Simulation summary

Ag1 F2 Nb1 O2 (Cmmm, no. 65) was studied in r2SCAN, where its energy of formation equals -2.42 eV per atom. Gd1 La1 O6 U1 (Imm2, no. 44) was studied in r2SCAN, where its energy of formation equals -3.66 eV per atom. Within r2SCAN+U, Li2FeAlO4 (P2/m) is found to have an energy of formation of -2.46 eV per atom. Zn24Se6S17 (Pm) was studied in r2SCAN, where its energy of formation equals -0.89 eV per atom. Within r2SCAN+rVV10, TlSe-type TlInTe₂ is found to have an energy of formation of -0.48 eV per atom. Br1 Na1 Sb1 Y1 Zr1 (I4/mmm, no. 139) was studied in r2SCAN, where its energy of formation equals -1.18 eV per atom. Within LDA, Co1 Pd1 Sn2 Te2 (P2₁/c, no. 14) is found to have an energy of formation of -0.36 eV per atom. Within HSE06, Be1 Cu2 Te4 Ti1 (P-42m, no. 111) is found to have an energy of formation of -0.53 eV per atom. Within r2SCANh, Cu1 S16 Sc31 Se32 (C2/m, no. 12) is found to have an energy of formation of -2.02 eV per atom. Lu2FeIr5B2 (P4/mbm) was studied in r2SCAN, where its energy of formation equals -0.76 eV per atom. Within r2SCAN+rVV10, Mg13 Sb9 (R-3m, no. 166) is found to have an energy of formation of -0.38 eV per atom. Ge1 Hf16 O48 Zn15 (R3, no. 146) was studied in r2SCAN, where its energy of formation equals -2.83 eV per atom.